Simulation summary

Crystal; Symmetry; System; Functional; Remark; Isotropic ¹³C hyperfine coupling constant [MHz]; Dipolar ¹³C hyperfine coupling constant T (A∥ = a_iso + 2T) [MHz]; Voronoi spin population of the atom [electrons]
4H-silicon carbide; P6_3mc; interstitial N paired with interstitial N, 4H polytype, charge -1, spin 1/2, about C1 symmetry, nucleus: C with 2 N at 1.38 to 1.40 Å and 2 Si at 1.84 to 1.86 Å, 1.38 Å from the atom with the most spin; PBEsol on HSE06 geometries; this charge is never the stable one; -10.2; 8.63; 0.076